DFT results

When tetragonal Mg₂Pt₉Ag (P4/mmm) is calculated with r²SCAN, the density of states within about 0.4 eV of the Fermi level is 0.745 states/eV per atom.
When Ta at the Ti position in Cr3Si-type Ti₃Pt (1 in every 24 substituted) is calculated with r²SCAN+SOC, the density of states within about 0.4 eV of the Fermi level is 1.106 states/eV per atom.
We ran rSCAN on V substituting for Mn (4-fold site) in Mn2PdNiSb2 (R3m) (under +2% of biaxial strain in the (0001) plane ({111} on the underlying cubic axes), 25% V) and found that its density of states within about 0.4 eV of the Fermi level is 0.397 states/eV per atom, its spin polarisation near the Fermi level is 63.43 %, its net spin moment of the cell is 14.38 μB and its largest spin moment on one atom is 4.062 μB.
We ran HSE on monoclinic Hf₂Zr₄Nb₂CN₇ (Cm) (dopants on mutually distant sites) and found that its density of states within about 0.4 eV of the Fermi level is 0.299 states/eV per atom.
When cubic TaNbW₂ (Fm3̄m) is calculated with HSE, the density of states within about 0.4 eV of the Fermi level is 0.670 states/eV per atom.
We ran HSE on a neutral B interstitial in Au7Cu2 (P-62m) (27-atom cell) (remark: doubtful) and found that its density of states within about 0.4 eV of the Fermi level is 0.229 states/eV per atom.
When tetragonal SrPdRuGe₂ (I4̄m2) is calculated with r²SCAN-L, the density of states within about 0.4 eV of the Fermi level is 0.408 states/eV per atom.
We ran GGA-PBEsol on Ge substituting for In in Sc3InC (R-3m) (1 in 7) and found that its density of states within about 0.4 eV of the Fermi level is 0.280 states/eV per atom.
We ran LDA on orthorhombic Ba₂Au₅Ag₅ (Pmmm) and found that its density of states within about 0.4 eV of the Fermi level is 0.387 states/eV per atom.
We ran GGA-PBEsol on Mg2HfZrRh4 (P4/mmm) and found that its density of states within about 0.4 eV of the Fermi level is 0.315 states/eV per atom.
When neutral antisite Cr on the Ni sublattice (site 3 of 4) in tetragonal CrNi₉Cu₂ (P4/mmm) (supercell size: 48 atoms) is calculated with r²SCAN, the density of states within about 0.4 eV of the Fermi level is 1.090 states/eV per atom, the spin polarisation near the Fermi level is -26.10 %, the net spin moment of the cell is 28.35 μB and the largest spin moment on one atom is 2.816 μB.
We ran BEEF-vdW on a neutral missing Mg atom (site 2 of 3) in tetragonal Mg₅HfAg₄ (P4/mmm) (supercell size: 40 atoms) and found that its density of states within about 0.4 eV of the Fermi level is 0.479 states/eV per atom.
When a neutral Pt vacancy (14-fold site) in Pt3NiAl4 (P4/mmm) (32-atom cell) is calculated with r²SCAN+rVV10, the density of states within about 0.4 eV of the Fermi level is 0.341 states/eV per atom.
When BaCaCuBiO5 (P4mm) is calculated with r²SCAN (remark: doubtful), the density of states within about 0.4 eV of the Fermi level is 0.198 states/eV per atom.
We ran LDA on neutral interstitial C in cubic Mg₄Bi₃ (I4̄3d) (supercell size: 28 atoms) and found that its density of states within about 0.4 eV of the Fermi level is 0.290 states/eV per atom.
When W at the Mo position (next to 1 Mo and 7 Ta) in rhombohedral Ta₄Mo₃ (R3m) (1 in every 12 substituted) is calculated with HSE, the density of states within about 0.4 eV of the Fermi level is 0.721 states/eV per atom.
When a neutral Pd vacancy in Y2PdGa (P21/m) (32-atom cell) is calculated with SCAN+rVV10, the density of states within about 0.4 eV of the Fermi level is 0.667 states/eV per atom.
We ran HSE12s on Zn substituting for Pd in CaPd2Au4 (I4/mmm) (1 in 8) and found that its density of states within about 0.4 eV of the Fermi level is 0.233 states/eV per atom.
When monoclinic WAlO₄ (P2₁/c) is calculated with GGA-PBEsol, the density of states within about 0.4 eV of the Fermi level is 0.458 states/eV per atom.
We ran GGA-PBEsol on Cu at the Co position in trigonal Ti₂Co₂NiSi₄ (P3̄m1) (dopant: Cu, 12.5%) (remark: doubtful: the average over energy may be far from the value at the Fermi level itself, and can even change the other way) and found that its density of states within about 0.4 eV of the Fermi level is 0.451 states/eV per atom.
When monoclinic Sc₄AsTe₂Se₂ (C2/m) is calculated with r²SCAN+SOC, the density of states within about 0.4 eV of the Fermi level is 0.373 states/eV per atom and the energy of mixing from Sc4AsSe4 and Sc4AsTe4 in the I4/m structure is 23.95 meV/atom.
When Zn at the Al position (site 6 of 6) in trigonal CoCu₃Al₆ (P3m1) (1 in every 18 substituted) is calculated with TM, the density of states within about 0.4 eV of the Fermi level is 0.217 states/eV per atom.
When a neutral missing Pd atom (site 2 of 2) in monoclinic Pd₃AuTe₈ (C2/m) (supercell size: 36 atoms) is calculated with GGA-PBEsol, the density of states within about 0.4 eV of the Fermi level is 0.506 states/eV per atom.
We ran GAM on Co3Ni8 (C2/m) and found that its density of states within about 0.4 eV of the Fermi level is 1.294 states/eV per atom, its spin polarisation near the Fermi level is -78.03 % and its largest spin moment on one atom is 1.911 μB.
When the neutral Y self-interstitial in orthorhombic Y₄AlS₃ (Cmmm) (supercell size: 32 atoms) is calculated with r²SCAN+SOC, the density of states within about 0.4 eV of the Fermi level is 0.394 states/eV per atom.
We ran r²SCAN on neutral antisite Tl on the Lu sublattice (8-fold site) in hexagonal Lu₅Tl₃ (P6₃/mcm) (supercell size: 32 atoms) and found that its density of states within about 0.4 eV of the Fermi level is 0.826 states/eV per atom.
When As at the Mo position (site 1 of 2) in trigonal MoN (P31c) (1 in every 24 substituted) is calculated with AM05, the density of states within about 0.4 eV of the Fermi level is 0.416 states/eV per atom.
When Al substituting for Ni (9-fold site) in GdNiZn (P31m) (1 in 9) is calculated with r²SCAN, the density of states within about 0.4 eV of the Fermi level is 0.649 states/eV per atom, the spin polarisation near the Fermi level is 7.52 %, the net spin moment of the cell is 66.51 μB and the largest spin moment on one atom is 6.899 μB.
We ran HSE on In substituting for Si in Fe3Si (Fm-3m) (25% In) and found that its density of states within about 0.4 eV of the Fermi level is 0.407 states/eV per atom, its spin polarisation near the Fermi level is -48.40 %, its net spin moment of the cell is 34.33 μB and its largest spin moment on one atom is 3.042 μB.
When a neutral missing Pt atom in trigonal Sc₃Ru₂Pt (P3̄m1) (supercell size: 36 atoms) is calculated with LDA, the density of states within about 0.4 eV of the Fermi level is 0.525 states/eV per atom.
When Si4C3Ge (Pmm2) is calculated with LDA, the density of states within about 0.4 eV of the Fermi level is 0.103 states/eV per atom.
When tetragonal HfMoN (P4/nmm) is calculated with r²SCAN, the density of states within about 0.4 eV of the Fermi level is 0.383 states/eV per atom.